## reaction Ru(C2H5)Cp(CO)2* + O* → Ru(C2H4)Cp(CO)2* + OH* on Ru(0001) precovered with 5.0 O per nm², surface cell area 1.59 nm²
harmonic transition-state theory on optB88-vdW//rev-vdW-DF2 results
remark: the same calculation in rev-vdW-DF2 missed its lab check on clean surfaces' barriers; may be too fast, as any rise to the separated fragments isn't counted
log10 of the forward rate constant in s⁻¹ at 200 °C, per site at unit coverages: -4.7
log10 of the forward rate constant in s⁻¹ at 300 °C, per site at unit coverages: -1.8
log10 of the forward rate constant in s⁻¹ at 400 °C, per site at unit coverages: 0.3

## the reaction CCCHO* → HCO* + C2* on Mo(111)
harmonic transition-state theory on RPBE//rev-vdW-DF2 results
log10 of the forward rate constant in s⁻¹ at 200 °C: 9.8
log10 of the forward rate constant in s⁻¹ at 300 °C: 10.4
log10 of the forward rate constant in s⁻¹ at 400 °C: 10.8
log10 of the reverse rate coefficient in s⁻¹ per surface site at 300 °C, for unit coverages of the reacting species: 8.5

## dissociation of adsorbed CH2N into adsorbed CH2 and N on W(110)
harmonic transition-state theory on RPBE//rev-vdW-DF2 results
log10 of the forward rate constant in s⁻¹ at 200 °C: 3.7
log10 of the forward rate constant in s⁻¹ at 300 °C: 5.4
log10 of the forward rate constant in s⁻¹ at 400 °C: 6.6
log10 of the reverse rate coefficient in s⁻¹ per surface site at 300 °C, for unit coverages of the reacting species: -2.1

## dissociation of adsorbed CCHCHO into adsorbed CCHCO and H on Ir(111)
harmonic transition-state theory on RPBE//rev-vdW-DF2 results
log10 of the forward rate constant in s⁻¹ at 200 °C: 8.8
log10 of the forward rate constant in s⁻¹ at 300 °C: 9.6
log10 of the forward rate constant in s⁻¹ at 400 °C: 10.2
log10 of the reverse rate coefficient in s⁻¹ per surface site at 300 °C, for unit coverages of the reacting species: 6.6

## surface reaction BO(ads) → B(ads) + O(ads) on Rh(211)
harmonic transition-state theory on r2SCAN+rVV10//rev-vdW-DF2 results
remark: the same calculation in rev-vdW-DF2 missed its lab check on barriers; the slab's lower magnetic state isn't used
log10 of the forward rate constant in s⁻¹ at 200 °C: -6.8
log10 of the forward rate constant in s⁻¹ at 300 °C: -3.5
log10 of the forward rate constant in s⁻¹ at 400 °C: -1.1
log10 of the reverse rate coefficient in s⁻¹ per surface site at 300 °C, for unit coverages of the reacting species: 3.8

## the reaction CH2NCH* → CH2N* + CH* on Si-terminated tetragonal WSi2(112)
harmonic transition-state theory on r2SCAN+rVV10//rev-vdW-DF2 results
remark: the same calculation in rev-vdW-DF2 missed its lab check on barriers; the barrier may be too low, as DFT didn't follow the whole path
log10 of the forward rate constant in s⁻¹ at 200 °C: -2.3
log10 of the forward rate constant in s⁻¹ at 300 °C: 0.4
log10 of the forward rate constant in s⁻¹ at 400 °C: 2.3

## decomposition of adsorbed NiO(Me-amd) to adsorbed Ni(Me-amd) and adsorbed O on nickel (111), Me-amd: N,N'-dimethylacetamidinate
harmonic transition-state theory on RPBE//rev-vdW-DF2 results
log10 of the forward rate constant in s⁻¹ at 200 °C: 12.0
log10 of the forward rate constant in s⁻¹ at 300 °C: 12.2
log10 of the forward rate constant in s⁻¹ at 400 °C: 12.3
log10 of the reverse rate coefficient in s⁻¹ per surface site at 300 °C, for unit coverages of the reacting species: 11.5

## Ti(CH3)_ads → Ti(CH2)_ads + H_ads on silicon-terminated TiSi2(111) with the C54 structure
harmonic transition-state theory on RPBE//rev-vdW-DF2 results
remark: the barrier may be too low, as DFT didn't follow the whole path
log10 of the forward rate constant in s⁻¹ at 200 °C: -2.0
log10 of the forward rate constant in s⁻¹ at 300 °C: 0.3
log10 of the forward rate constant in s⁻¹ at 400 °C: 1.9
log10 of the reverse rate coefficient in s⁻¹ per surface site at 300 °C, for unit coverages of the reacting species: 6.4

## the reaction AlH(Me-amd)* → Al(Me-amd)* + H* on Al-terminated θ-CuAl2(001), Me-amd: N,N'-dimethylacetamidinate
harmonic transition-state theory on optB88-vdW//rev-vdW-DF2 results
remark: the same calculation in rev-vdW-DF2 missed its lab check on barriers
log10 of the forward rate constant in s⁻¹ at 200 °C: 5.8
log10 of the forward rate constant in s⁻¹ at 300 °C: 7.3
log10 of the forward rate constant in s⁻¹ at 400 °C: 8.4
log10 of the reverse rate coefficient in s⁻¹ per surface site at 300 °C, for unit coverages of the reacting species: 9.5

## the reaction Ru(tmm)(CO)2* → Ru(tmm)(CO)* + CO* on Al-terminated RuAl(100), tmm: trimethylenemethane
harmonic transition-state theory on RPBE//rev-vdW-DF2 results
remark: a bond is so stretched that an adsorbate may be little more than its pieces; the barrier may be far too high, as the path may not begin at the reactant's lowest pose
log10 of the forward rate constant in s⁻¹ at 200 °C: -4.4
log10 of the forward rate constant in s⁻¹ at 300 °C: -1.5
log10 of the forward rate constant in s⁻¹ at 400 °C: 0.5

## dissociation of adsorbed CH3N(CH)CHCN(CH2)CH3 into adsorbed CH3N(C)CHCN(CH2)CH3 and H on Co(0001)
harmonic transition-state theory on optB88-vdW//rev-vdW-DF2 results
remark: the same calculation in rev-vdW-DF2 missed its lab check on barriers
log10 of the forward rate constant in s⁻¹ at 200 °C: 7.8
log10 of the forward rate constant in s⁻¹ at 300 °C: 8.7
log10 of the forward rate constant in s⁻¹ at 400 °C: 9.4
log10 of the reverse rate coefficient in s⁻¹ per surface site at 300 °C, for unit coverages of the reacting species: 4.4

## elementary step CH3CH(CH3)NC(CH3)NC(CH2)CH2* + O* → CH3C(CH3)NC(CH3)NC(CH2)CH2* + OH* on Cu(111)
harmonic transition-state theory on optB88-vdW//rev-vdW-DF2 results
remark: the same calculation in rev-vdW-DF2 missed its lab check on barriers
log10 of the forward rate constant in s⁻¹ at 200 °C, per site at unit coverages: 3.9
log10 of the forward rate constant in s⁻¹ at 300 °C, per site at unit coverages: 5.5
log10 of the forward rate constant in s⁻¹ at 400 °C, per site at unit coverages: 6.6
log10 of the reverse rate coefficient in s⁻¹ per surface site at 300 °C, for unit coverages of the reacting species: 4.2